DFT results

## an isolated pair of neutral Ca and Te atoms, lowest electronic state found, relative to the separate atoms
scalar-relativistic PBE0 results
remark: not checked against measurements
interaction energy at a separation of 2 Å: 1.990 eV
interaction energy at a separation of 2.2 Å: -1.032 eV
interaction energy at a separation of 2.4 Å: -2.383 eV

## isolated F⁰–S⁰ atom pair, most stable electronic state found, E = 0 for the dissociated atoms
scalar-relativistic ωB97M-V results
remark: not checked against measurements
interaction energy at a separation of 0.8 Å: 71.63 eV
interaction energy at a separation of 0.9 Å: 37.65 eV
interaction energy at a separation of 1 Å: 18.65 eV
interaction energy at a separation of 1.1 Å: 7.983 eV
interaction energy at a separation of 1.2 Å: 2.027 eV
interaction energy at a separation of 1.3 Å: -1.221 eV

## isolated Ne⁰–Cr⁰ atom pair, most stable electronic state found, E = 0 for the dissociated atoms
scalar-relativistic CCSD(T) results
remark: not checked against measurements
interaction energy at a separation of 0.4 Å: 1013.8 eV
interaction energy at a separation of 0.45 Å: 712.8 eV
interaction energy at a separation of 0.5 Å: 509.6 eV
interaction energy at a separation of 0.6 Å: 277.4 eV
interaction energy at a separation of 0.7 Å: 164.8 eV
interaction energy at a separation of 0.8 Å: 105.8 eV

## isolated S⁰–Ba⁰ atom pair, most stable electronic state found, E = 0 for the dissociated atoms
scalar-relativistic LDA results
remark: not checked against measurements
interaction energy at a separation of 0.25 Å: 9202.8 eV
interaction energy at a separation of 0.3 Å: 6094.1 eV
interaction energy at a separation of 0.35 Å: 4101.2 eV
interaction energy at a separation of 0.4 Å: 2870.1 eV
interaction energy at a separation of 0.45 Å: 2083.8 eV
interaction energy at a separation of 0.5 Å: 1560.3 eV